Computed values

When the etch reaction of Si(SiH<sub>3</sub>)(OH)<sub>2</sub>-SiH<sub>3</sub> with NH<sub>4</sub>⁺/F⁻ (silicon cluster model, Si-Si bond breaking, aqueous) (3 further explicit waters, etchant at 1 mol/L, its parts already together, associative path) is calculated with PBE0-D3(BJ)/SMD//B3LYP-D4 (remark: this method missed its lab check), the Gibbs free energy of the reactant complex relative to the separated reactants at 25 °C is 6.3 kJ mol⁻¹, the ΔG‡(TS1) vs. separated reactants (Si–F formation, 25 °C) is 42.1 kJ mol⁻¹, the ΔG(INT1, adduct) at 25 °C relative to separated reactants is 31.0 kJ mol⁻¹, the G(TS2) − G(separated reactants) for the Si–Si bond-breaking step at 25 °C is 46.9 kJ mol⁻¹, the relative Gibbs energy ΔG of INT2 (bond cleaved, incoming group bound to the central atom, 25 °C, separated reactants as zero) is 29.8 kJ mol⁻¹ and the Gibbs energy ΔG of transition state 3 (hydrogen transfer step) with respect to infinitely separated reactants at 25 °C is 31.9 kJ mol⁻¹.
When SiH<sub>2</sub>Cl<sub>2</sub>-adsorbed hydroxylated wurtzite ZnO(0001) slab with 5.6 bridging OH/nm² (coverage 0.92 per nm², intact) is calculated with r2SCAN+rVV10 (remark: the slab has an unscreened polarization field; at best metastable, as a reacted form is lower in r2SCAN+rVV10; a bond of the surface opens), the adsorption-induced deformation energy of the surface is 1.37 eV, the adsorbate contribution to the deformation energy is 1.75 eV, the interaction energy of the strained adsorbate and surface in the distortion/interaction analysis is -4.84 eV, the E<sub>ads</sub>,nl (nonlocal dispersion part of the adsorption energy) is -0.31 eV, the adsorption-induced change in zero-point energy is 0.03 eV and the maximum harmonic frequency of the adsorbate is 2238 cm^-1.
We ran rev-vdW-DF2//r2SCAN+rVV10 on the reaction [C2H3O2]* + WCl5 → Cl* + [C2H3O2]WCl4* at a full inhibitor layer of acetic acid (bound by AcOH + OH* → C2H3O2* + H2O; 5.4 per nm²), less one molecule per cell, on a-Al<sub>2</sub>O<sub>3</sub> (7.2 OH/nm²) (1.11 nm² cell) (remark: not checked against measurements; one patch of a glass that a learned potential made; the reference layer relaxed to a lower form; the slab has a lower form) and found that its reaction energy to the adsorbed products, relative to the separated reactants is -0.25 eV.
When the entrance-channel complex of the gas-phase NiCl<sub>2</sub> + CH<sub>3</sub>OH → Ni(CH<sub>3</sub>O)Cl + HCl protolysis (triplet) is calculated with ωB97X-D3(BJ), the H–Cl distance (bond formed in the reaction) is 2.74 Å and the bond order (Mayer) of the H–Cl bond formed on going from reactants to products is 0.03.
When a Ga atom (bonded to 4 O; 3.18 Å from the defect) at an O vacancy (charge +2; the missing O was bonded to 3 Ga; nearest metals Ga at 2.4 Å, Ga at 2.4 Å, Ga at 3.0 Å, Ga at 3.2 Å and Ga at 3.5 Å) in amorphous Ga2O3 is calculated with r²SCAN (remark: not checked against measurements; a learned potential made the glass; includes a lasting rearrangement of the glass; without the cell's charged background, about 0.2 eV higher per unit of positive charge; with the core hole its sign may differ), the Ga 1s XPS binding energy shift (initial-state approximation) referenced to the mean of all Ga sites in the defect-free film is 0.31 eV and the initial-state Ga 1s core-level binding energy shift relative to the same atom in the defect-free structure is 0.36 eV.
We ran r2SCAN+rVV10 on layered hexagonal GaN doped with 8.33 cat% La, held flat (clamped to the wurtzite phase's (0001) plane at -2% biaxial strain, one quasi-random Ga44La4N48 cell) and found that its volume per cation is 25.58 Å³, its c/a ratio is 1.832 and its in-plane film stress, averaged over the two in-plane directions (tensile > 0) is -10.5 GPa.
When interstitial B in MgO (space group Fm-3m) (charge +3, no free-carrier scattering) is calculated with r2SCAN + T-matrix and Boltzmann transport (remark: this method missed its lab check on dopants that give free carriers; the defect's scattering is probably a little low), the defect concentration for a 10% reduction in lattice thermal conductivity at 300 K is 1.7e+19 per cm³ and the defect concentration for a 50% reduction in lattice thermal conductivity at 300 K is 2.5e+20 per cm³.
When the gas-phase ion-pair formation e⁻ + HfF4(SMe2) → HfF3(SMe2)⁺ + F⁻ + e⁻ is calculated with ωB97M-V//ωB97X-D3(BJ) (remark: not checked against measurements), the thermochemical reaction threshold ΔE(0 K) is 9.34 eV.
We ran B2GP-PLYP-D3(BJ)//ωB97X-D3(BJ) on the electron-induced dipolar dissociation of gaseous GeF<sub>4</sub>(OH<sub>2</sub>) into F⁻ and GeF<sub>3</sub>(OH<sub>2</sub>)⁺ (remark: not checked against measurements) and found that its thermochemical reaction threshold ΔE(0 K) is 9.52 eV.
When pentakis(dimethylamido)tantalum adsorbed on a full inhibitor layer of butanethiol (bound by BuSH → C4H9S* + ½ H2; 5.7 per nm²), less one molecule per cell, on clean Ru(0001) (1.57 nm² cell) is calculated with r2SCAN+rVV10, the closest approach of the molecule's Ta to any inhibitor H atom is 3.35 Å, the Δz of the precursor's Ta from the undisturbed layer's top heavy atom, positive above it is 3.0 Å and the net Bader charge on the adsorbed molecule is 0.01 e.
We ran CCSD(T)//ωB97X-D3(BJ) on the gas-phase ion-pair formation e⁻ + CrO2 → CrO⁺ + O⁻ + e⁻ (remark: not checked against measurements; some of this molecule's thresholds have a large triples correction; spin-contaminated) and found that its thermochemical reaction threshold ΔE(0 K) is 12.30 eV.
When gaseous ReI5 (name: rhenium pentaiodide) is calculated with B2GP-PLYP-D3(BJ)//ωB97X-D3(BJ) (remark: not checked against measurements), the adiabatic electron affinity is 3.46 eV.
When the gas-phase abstraction Rh(acac)3 + H → Rh(CH3C(O)CHC(CH2)O)(acac)2 + H2 (acac: acetylacetonate) is calculated with transition-state theory with Eckart tunneling on PBE0-D3(BJ)//ωB97X-D3(BJ) (remark: not checked against measurements), the log10 of the high-pressure-limit rate constant (cm³ molecule⁻¹ s⁻¹) at 100 °C is -12.3, the log10 of the high-pressure-limit rate constant (cm³ molecule⁻¹ s⁻¹) at 200 °C is -11.9, the log10 of the high-pressure-limit rate constant (cm³ molecule⁻¹ s⁻¹) at 300 °C is -11.6 and the log10 of the high-pressure-limit rate constant (cm³ molecule⁻¹ s⁻¹) at 400 °C is -11.3.
We ran r²SCAN on the Ta_Cu-C_i pair in Cu (space group Fm-3m, #225) (108-site supercell, 4.10 Å apart, sharing 1 host neighbour, C beside 6 Cu) and found that its shortest carbon-copper distance is 1.88 Å.
We ran optB88-vdW//rev-vdW-DF2 on the elementary step SiF(ads) + H(ads) → HF(ads) + Si(ads) on Ir(211) (remark: the same calculation in rev-vdW-DF2 missed its lab check) and found that its activation energy relative to the separately adsorbed reactants is 2.18 eV.
We ran B2GP-PLYP-D3(BJ)//ωB97X-D3(BJ) on the gas-phase dissociation SnCl2(OH2) → SnCl(OH2) + Cl (remark: not checked against measurements) and found that its D_0 is 4.14 eV.
When H loss from SiH<sub>3</sub>Cl* to give SiH<sub>2</sub>Cl* and H* on the Si-terminated (112) facet of tetragonal-phase MoSi<sub>2</sub> already carrying 14.5 F adatoms per nm² (1.24 nm² cell) is calculated with harmonic transition-state theory on rev-vdW-DF2 (remark: this method missed its lab check on clean surfaces' barriers; the layer has a lower arrangement that the search missed; the surface itself rearranges; the layer rearranges into a higher form than its reference, and a lower one may exist; may include a further rebuilding of the surface), the decadic logarithm of the reactive sticking coefficient at 300 °C in the absence of blocking by the layer is -12.5.
We ran RPA@PBEsol//r2SCAN+rVV10 on AlMe3 adsorbed on α-cristobalite SiO2(101) with 4.9 NH2 per nm² (coverage 0.61 per nm², intact) (remark: not checked against measurements; counts from the monomer, though the vapour can be largely dimers; the surface is metastable, as it has a lower form) and found that its electronic adsorption energy ΔE<sub>ads</sub>, exothermic negative is -1.35 eV.
When the reaction SiH2Cl2(g) → SiHCl2* + H* (dissociative adsorption) at the two atoms of the upper terrace's last dimer (bare Si and bare Si) on 2×1-reconstructed Si(001) with rebonded SB steps, otherwise H-terminated (4.73 nm² cell) is calculated with transition-state theory on r2SCAN+rVV10 (remark: this method missed its lab check on barriers), the log10(rate/s⁻¹) per free site from the gas at 1 Torr, 400 °C is 1.6, the log10(rate/s⁻¹) per free site from the gas at 1 Torr, 600 °C is 1.6, the log10(rate/s⁻¹) per free site from the gas at 1 Torr, 800 °C is 1.6, the log10(rate/s⁻¹) per free site from the gas at 1 Torr, 1000 °C is 1.6, the common logarithm of the rate constant in s⁻¹ for the adsorbed reactant to cross the barrier at 400 °C is 10.0 and the common logarithm of the rate constant in s⁻¹ for the adsorbed reactant to cross the barrier at 600 °C is 10.3.
When the reaction PH3(g) → PH2* + H* (dissociative adsorption) at the two atoms of one dimer (bare Ge and bare Ge) on clean Ge(001)-2×1, strained by +1.5% in its plane (2.64 nm² cell) is calculated with r2SCAN+rVV10, the zero-point energy correction to the activation energy from the adsorbed state is -0.11 eV, the ΔZPE of the transition state relative to the separated reactants is -0.02 eV, the zero-point energy correction to the adsorption energy before reaction is 0.09 eV and the ΔZPE of reaction (separated reactants → product) is 0.04 eV.
When the dissociation of NCl<sub>2</sub> into NCl and Cl in the gas phase is calculated with ωB97M-V//ωB97X-D3(BJ) (remark: not checked against measurements), the D_0 is 1.96 eV.
We ran r2SCAN + Boltzmann transport with a constant mean free path on Li<sub>2</sub>CuSn (space group F-43m, #216) (r2SCAN structure) (remark: this method missed its lab check) and found that its ordinary Hall effect (OHE) coefficient at 295 K (weak field, negative for electrons) is 2.15 ×10⁻¹⁰ m³/C.
When pseudomorphic Au on Rh(110) is calculated with RPBE (remark: the same calculation in r2SCAN+rVV10 missed its lab check on wetting), the ΔE per atom for adding monolayer 1 from unstrained bulk metal (< 0 for wetting) is -0.55 eV, the differential formation energy per atom of monolayer 2 (reference: unstrained bulk metal) is -0.01 eV, the differential formation energy per atom of monolayer 3 (reference: unstrained bulk metal) is 0.03 eV, the first-monolayer wetting energy per unit area relative to the bulk metal (negative = wetting) is -0.84 J m⁻², the first-layer binding energy per atom with respect to isolated gas-phase atoms (positive if bound) is 3.01 eV and the energy of the substrate-capped first monolayer relative to the uncapped overlayer, per film atom is 1.07 eV.
When the aqueous Ge(SiH<sub>3</sub>)<sub>2</sub>(OH)-SiH<sub>3</sub> + OH⁻ reaction (Ge–Si cleavage, SiGe cluster model) (3 further explicit waters, etchant at 1 mol/L, direct path with no adduct) is calculated with LC-ωPBE-D3(BJ)/SMD//B3LYP-D4 (remark: this method missed its lab check; ωB97M-V's barriers for Ge and SiGe are far above those from measured etch rates), the Δ‡G at 25 °C (greatest increase from the reactants or any preceding local minimum) is 105.9 kJ mol⁻¹ and the per-bond log10 TST rate (rate in s⁻¹) for 1 M etchant at T = 25 °C is -5.8.
We ran ωB97M(2)//PBE0-D3(BJ) on the gas-phase reaction Ga(NMe2)2 → Ga(NMe2) + NMe2 (remark: not checked against measurements) and found that its bond strength as the dissociation enthalpy at T = 298 K is 107.0 kJ mol⁻¹.
We ran r²SCAN on As substituting for Si at the coincidence interface of C54 TiSi2(001) with bcc Ta(110) (one solute atom per 1.18 nm², matched at 6:15 surface cells, rotated by 10.7°, Ta strained by 1.6% and 0.2%, with a the shortest axis and c the longest) (remark: this method missed its lab check; an idealized interface, with no sites tried inside the Ta; the conductor would break within itself first) and found that its effect of solute on work of separation, per solute atom, Rice-Wang (positive = cohesion-enhancing, negative = embrittling), Ta-side fracture surface carrying the solute is -0.92 eV and its ΔW<sub>sep</sub> (solute on the Ta fracture surface) is -0.12 J m⁻².
We ran RPBE on interstitial C at the coincidence interface of tetragonal MoSi2(110) with Ti(0001) (one solute atom per 0.71 nm², matched at 4:9 surface cells, rotated by 0.1°, Ti strained by 2.8% and 2.5%) (remark: the same calculation in r2SCAN missed its lab check; an idealized interface, with no sites tried inside the Ti; the conductor would break within itself first) and found that its free-surface minus interface segregation energy per solute atom (Rice-Wang, negative = embrittling), with the solute on the MoSi<sub>2</sub> fracture surface is 0.95 eV.
When the reaction O-H* + HfCl4 → O-HfCl3* + HCl at a full inhibitor layer of iodoethane (bound by EtI → C2H5* + I*; 1.7 per nm²) on a-HfO<sub>2</sub> (6.7 OH/nm²) (1.19 nm² cell) is calculated with optB88-vdW//r2SCAN+rVV10 (remark: not checked against measurements; one patch of a glass that a learned potential made), the transition-state energy relative to the separated reactants is -0.58 eV, the activation barrier from the adsorbed state is 1.07 eV, the inhibitor-induced shift in transition-state energy (inhibited minus uninhibited surface, each at its best site) is 0.91 eV, the reaction energy to the adsorbed products, relative to the separated reactants is -0.79 eV and the reaction energy from the separated reactants to the separated products is -0.59 eV.
We ran RPBE on Cu_4 cluster on TiN(111) with F at 100% of the next-layer N sites (lowest form found, unreacted with the surface) (remark: the same calculation in r2SCAN+rVV10 missed its lab check; an idealized termination) and found that its binding energy per atom relative to isolated adatoms (positive = bound) is 1.41 eV, its E<sub>detach</sub> (one atom to an isolated adatom) is 2.05 eV, its formation energy per atom relative to the bulk metal is 1.62 eV, its average energy per atom needed to remove all atoms of the cluster from the surface to vacuum as free atoms is 1.42 eV and its reaction energy for dissociation into adsorbed fragments of 2 and 2 atoms is 1.51 eV.
We ran r2SCAN with half a core hole on an O atom (neighbours Ga at 1.86 Å (which has 4 O), Ga at 1.87 Å (4 O), In at 2.12 Å (6 O)) in amorphous In-Ga-Zn oxide (In:Ga:Zn = 2:1:1) (defect-free, quenched sample 2, 1 eV broadening, energy scale calibrated to ZnO's measured peak) (remark: not checked against measurements; a learned potential made the glass) and found that its absolute height of the 1st of 2 peaks in the oxygen K-edge absorption spectrum is 1.31 Mb and its maximum cross-section σ<sub>max</sub> of O K-edge absorption peak 2 of 2 is 0.50 Mb.
We ran rev-vdW-DF2 on SiH<sub>2</sub>Cl<sub>2</sub>/Co(0001), clean surface (coverage 1.19 per nm², reacted: split into SiCl2 (on Co) and 2 × H (on Co), 2 Si-H bonds opened) (remark: the same calculation in r2SCAN+rVV10 missed its lab check) and found that its ΔE<sub>ads</sub>, reactive, from the gas phase (exothermic < 0) is -2.35 eV.
We ran LAK on r2SCAN geometries on an In atom (bonded to 5 O; to 6 O without the defect; 2.21 Å from the defect) at an O vacancy (charge 0; the missing O was bonded to 2 In and 1 Ga; nearest metals In at 1.4 Å, Ga at 1.7 Å, In at 2.2 Å, Ga at 3.7 Å and Ga at 3.7 Å) in a-InGaZnO<sub>4</sub> (remark: such values missed their lab check, which had only other elements; a learned potential made the glass) and found that its ¹¹⁵In C_Q is -298 MHz.